Simulation summary

RPBE on r²SCAN geometries predicts that vacancy-assisted Cr migration in W (Pm-3n) (W-site substitutional–vacancy pair, vacancy also on the W site) (remark: the same calculation in r2SCAN missed its lab check on differences between solutes) has an activation energy of diffusion with equilibrium vacancies of 6.10 eV and an activation energy of diffusion at a fixed vacancy concentration of 2.63 eV. HSE06 on r²SCAN geometries predicts that a Ga atom (bonded to 5 O; to 4 O without the defect; 2.54 Å from the defect) (the lower in coupling of 2 such) at interstitial H (charge -1; as a hydroxyl; nearest metals Ga at 2.4 Å, Zn at 2.4 Å, Ga at 2.5 Å, Ga at 2.5 Å and In at 2.8 Å) in amorphous phase of In-Ga-Zn-O with 1:4:1 cation stoichiometry (remark: such values missed their lab check; a learned potential made the glass; metals trap two of the electrons, and in HSE06 such forms are almost never as stable as charge +1) has a quadrupole coupling C_Q of ⁷¹Ga of -15.4 MHz. r²SCAN on HSE06 geometries predicts that the Ge–Si complex (Ge(Y)–Si(Y)) in cubic Y2O3 (Ia-3) (charge +1, spin 1/2, on the Y site with 6 O at a mean 2.28 Å and the Y site with 6 O at a mean 2.28 Å, about C1 symmetry, nucleus: Y with 6 O at 2.25 to 2.37 Å, 3.79 Å from the atom with the most spin) (remark: this charge is never the stable one; the isotropic part lacks core polarization) has an isotropic ⁸⁹Y hyperfine coupling a of -7.97 MHz and an axial ⁸⁹Y hyperfine coupling b (A∥ = a + 2b) of -0.88 MHz. r²SCAN predicts that a Ga atom (bonded to 5 O; to 4 O without the defect; 2.66 Å from the defect) at interstitial H (charge +1; as a hydroxyl; nearest metals Ga at 2.3 Å, In at 2.6 Å, In at 2.6 Å, Ga at 2.7 Å and Ga at 2.7 Å) in non-crystalline In-Ga oxide of metal composition In:Ga = 1:2 (remark: not checked against measurements; a learned potential made the glass; without the cell's charged background, about 0.2 eV higher per unit of positive charge; with the core hole its sign may differ) has an initial-state Ga 1s binding-energy shift (relative to its element's mean in the defect-free film) of 0.45 eV and an initial-state Ga 1s binding-energy shift (relative to the same atom without the defect) of 0.15 eV. PBEsol ΔSCF on r²SCAN+rVV10 geometries gives a surface O atom (bonded to 2 Al, and to Sb of the adsorbate; accepting an H bond from O; level with the adsorbate-free surface's top heavy atom) beside the adsorbed product of the step O-H* + SbCl3 → O-SbCl2* + HCl on (0001)-oriented α-Al2O3 with its surface hydroxylated to 15.3 bridging OH per nm² (adsorbate coverage of 0.73 per nm²) (remark: its lab check passed, but had no case like this; the product may have lower forms; less sure, as electrons probably drifted into a level that the hole pulls down) a core-level O 1s binding energy (from the vacuum level of the adsorbate-free surface, calibrated to one measured line) of 534.64 eV and a core-level O 1s binding-energy shift (relative to the substrate's own line) of 0.30 eV. HSE06 predicts that Ge on Hf's site in HfSiO4 (I41/amd) (charge +1, spin 1/2, about C1 symmetry, nucleus: Ge with 6 O at 1.89 to 2.01 Å, part of the defect, 2.91 Å from the atom with the most spin) (remark: the isotropic part lacks core polarization) has a principal ⁷³Ge hyperfine value (smallest in size) of -0.50 MHz, a principal ⁷³Ge hyperfine value (middle in size) of -0.60 MHz and a principal ⁷³Ge hyperfine value (largest in size) of -0.67 MHz. harmonic transition-state theory on r²SCAN+rVV10//rev-vdW-DF2 gives the reaction Ti(N(CH3)2)2(NH)Cl* → Ti(N(CH3)2)2(HCl)N* on N/Ti-terminated TiN(100) (remark: the same calculation in rev-vdW-DF2 missed its lab check on barriers; probably too high; no saddle, and the path may rise further) a log10 of the forward rate constant in s⁻¹ (200 °C) of -14.2, a log10 of the forward rate constant in s⁻¹ (300 °C) of -9.0 and a log10 of the forward rate constant in s⁻¹ (400 °C) of -5.2. r²SCAN predicts that an H atom (neighbours In at 1.81 Å (which has 4 O), In at 2.15 Å (5 O); nearest O at 2.58 and 2.64 Å) at an O vacancy holding one H (charge +1; as H on metal; the missing O was bonded to 3 In; nearest metals In at 2.0 Å, In at 2.3 Å, In at 2.4 Å, In at 3.1 Å and In at 3.2 Å) in amorphous In-Zn oxide (In:Zn = 2:1) (remark: such values missed their lab check, which had only other elements; a learned potential made the glass; the structure isn't a minimum in HSE06) has a quadrupole coupling C_Q of ²H of 0.041 MHz and a field-gradient asymmetry η of 0.62. r²SCAN predicts that an O atom (bonded to 2 In, 1 Ga and 1 Zn; 3.98 Å from the defect) at an O vacancy holding one H (charge +1; as H on metal; the missing O was bonded to 1 In and 2 Ga; nearest metals Ga at 1.7 Å, Ga at 2.2 Å, In at 2.3 Å, In at 3.0 Å and Zn at 3.4 Å) in amorphous phase of In-Ga-Zn-O with 2:1:1 cation stoichiometry (remark: such values missed their lab check; a learned potential made the glass) has a quadrupole coupling C_Q of ¹⁷O of -3.52 MHz and a field-gradient asymmetry η of 0.58. HSE06 on r²SCAN geometries predicts that an O atom (bonded to 3 In and 1 Ga; 3.70 Å from the defect) at an O vacancy holding two H (charge +2; as one H on metal and a hydroxyl; the missing O was bonded to 1 In and 2 Ga; nearest metals Ga at 2.0 Å, Ga at 2.1 Å, In at 2.4 Å, In at 3.0 Å and Ga at 3.7 Å) in amorphous In-Ga oxide (In:Ga = 2:1) (remark: such values missed their lab check; a learned potential made the glass) has a quadrupole coupling C_Q of ¹⁷O of 1.96 MHz. HSE06 gives an Al dopant on a Sc site in cubic Sc2O3 (scandium site having 6 oxygen neighbours, mean distance 2.12 Å, excess of spin-up over spin-down worth 1 μB at charge +1 and 0 μB at charge 0, charge 0 relaxed to a metastable form) a mass-weighted displacement ΔQ between the charge states (+1/0) of 2.76 amu^½ Å and a largest displacement of an atom between the charge states (+1/0) of 0.40 Å. HSE06 ΔSCF on r²SCAN+rVV10 geometries gives a surface Zr atom (bonded to 5 O, and to O of the adsorbate; 1.0 Å below the adsorbate-free surface's top heavy atom) beside intact adsorbed acetone on bare monoclinic ZrO2(-111) (coverage 0.75 per nm²) (remark: its lab check passed, but had no case like this; a bond of the surface opens; less sure for a transition metal in a compound) a core-level Zr 3d5/2 binding-energy shift (relative to the substrate's own line) of -0.27 eV. PW6B95-D3(BJ)//ωB97X-D3(BJ) predicts that the gas-phase abstraction Rh(acac)(cod) + CH3 → Rh(cyclo[CH2CH2CHCHCH2CHCHCH])(acac) + CH4 (acac: acetylacetonate, cod: 1,5-cyclooctadiene) (remark: the same calculation in ωB97M-V missed its lab check on transition metals' reaction enthalpies) has a reaction enthalpy at 298 K of -78.9 kJ/mol. r²SCAN predicts that Al on Si's site next to interstitial H in ZrSiO4 (I41/amd) (charge 0, C1 symmetry, local vibrational mode: the 2nd highest of 4, a bend or wag of H across its bond to O) (remark: may lie within the host's longitudinal optical band) has a share of the mode's kinetic energy (on the defect's H) of 0.89, a share of the mode's kinetic energy (on an O 0.98 Å from the defect's H) of 0.04 and an angle of the motion from the c axis (for the defect's H) of 74 degrees. HSE06 + one-dimensional multiphonon theory gives a Sb dopant on a La site in hexagonal La2O3 (N↑ − N↓ equivalent to 0 μB at q = +2 and 1 μB at q = +1, higher-lying local minimum at q = +1) (remark: one charge is never the lowest (negative U); one vibration describes it poorly; from an extrapolated curve; other routes probably dominate; depends on where the coupling is taken; such values missed their lab check badly, and real capture can be far faster) a direct multiphonon capture cross-section at 300 K (electron capture at charge +2) of 3.5e-15 cm², a direct multiphonon capture cross-section at 150 K (electron capture at charge +2) of 5.8e-15 cm², a direct multiphonon capture cross-section at 450 K (electron capture at charge +2) of 2.7e-15 cm², a direct multiphonon capture coefficient at 300 K (electron capture at charge +2) of 4e-08 cm³/s and an activation energy of the capture cross-section near 300 K (electron capture at charge +2) of -0.02 eV. LAK on r²SCAN geometries gives an O atom (bonded to 1 In and 2 Ga; 2.75 Å from the defect) at an O vacancy holding two H (charge 0; as two H on metals; the missing O was bonded to 2 Ga and 1 Zn; nearest metals Ga at 1.7 Å, Zn at 2.6 Å, Ga at 2.6 Å, Ga at 3.1 Å and Ga at 3.1 Å) in amorphous phase of In-Ga-Zn-O with 1:2:1 cation stoichiometry (remark: such values missed their lab check; a learned potential made the glass; includes a lasting rearrangement of the glass) a quadrupole coupling C_Q of ¹⁷O of 5.40 MHz. HSE06 on r²SCAN geometries gives GaAs (F-43m) with F on 6.25% of the As sites (1.4×10²¹ cm⁻³) (periodically repeated neutral impurities of C_2v symmetry, r2SCAN lattice of the pure host, spin-orbit coupling not included) (remark: not checked against measurements; the host is distorted throughout the cell) a shift of the valence band edge on doping (aligned at the host's cores) of -0.177 eV, a spectral weight kept by the valence band edge of 75 %, a share of the valence band edge on F of 0.6 %, a shift of the conduction band edge on doping (aligned at the host's cores) of 0.178 eV, a spectral weight kept by the conduction band edge of 57 % and a share of the conduction band edge on F of 0.2 %. r²SCAN predicts that an O atom (bonded to 3 Ga; 2.46 Å from the defect) at an O vacancy (charge 0; the missing O was bonded to 3 Ga; nearest metals Ga at 1.5 Å, Ga at 1.7 Å, Ga at 2.9 Å, Ga at 3.0 Å and Zn at 3.5 Å) in amorphous Ga-Zn oxide (Ga:Zn = 5:1) (remark: such values missed their lab check; a learned potential made the glass) has a quadrupole coupling C_Q of ¹⁷O of 5.80 MHz and a field-gradient asymmetry η of 0.35. r²SCAN+rVV10 predicts that the reaction Nb-O + CH3OH → Nb-OCH3 + H-O of one molecule with one Nb-O bond in amorphous Nb2O5 (at one 1.8 Å bond picked for a low product, with the attacked Nb bonded to 5 O, and the leaving O to 2 Nb at an angle of 142° to the bond) (remark: not checked against measurements; a learned potential made the glass; other bonds change too; the search is unsure in glasses with a metal) has an energy of the molecule beside the bond before it reacts (relative to the free gas and the empty glass) of -0.54 eV. PBEsol on r²SCAN geometries predicts that a K dopant on a Rh site in intermetallic RhAl (Pm-3m) (chemical potentials bounded by the elemental phases or spontaneous vacancy formation, competing compounds not considered) (remark: not checked against measurements; may not be converged with the cell's size) has a solution energy (Rh-rich, K from bulk K) of 6.81 eV and a solution energy (Al-rich, K from bulk K) of 4.88 eV. DD-PBE0 on HSE06 geometries predicts that Ti on Ga's site next to Zn on Ga's site in β-Ga2O3 (C2/m) (charge +1, spin 1/2, on the Ga site with 4 O at a mean 1.84 Å and the Ga site with 6 O at a mean 2.00 Å, about C1 symmetry, nucleus: Ga with 4 O at 1.82 to 1.87 Å, 3.24 Å from the atom with the most spin) (remark: the sign means little, as η is near 1) has a quadrupole coupling eQVzz/h of ⁶⁹Ga of 18.5 MHz. ωB97M-V with measured sublimation enthalpies gives the reaction MoCl5(g) + 5/6 Al(CH3)3(g) → Mo(s) + 5/6 AlCl3(g) + 5/2 CH3Cl(g) (remark: this method missed its lab check) a reaction enthalpy at 298 K of -2.92 eV. r²SCAN on r²SCAN+rVV10 geometries gives a Cl atom (bonded to Al) of intact adsorbed AlCl3 on fluorinated m-HfO2(001) with 7.6 bridging F/nm² (adsorbate coverage of 0.95 per nm²) (remark: one of several forms of this termination; the surface is metastable, as it has a lower form) a Bader charge of Cl (ground state) of -0.79 e, a Bader charge of Cl (with the core hole, counting its charge) of 0.05 e and an adsorbate's gain of Bader electrons with the core hole (which overstates the charge transfer) of 0.11. r²SCAN+rVV10 predicts that the etch step *OH + *OH → *O + H2O(g) (H2O forming from OH and a neighbouring OH; once the site has reacted with 2 HF) on (001)-oriented tetragonal SrTiO3 with a clean TiO2-terminated surface (1.21 nm² supercell) (remark: not checked against measurements; a higher saddle may lie on the way; the initial surface may have a lower form) has an overall barrier (largest rise from any state to a later one, desorption included) of 1.33 eV.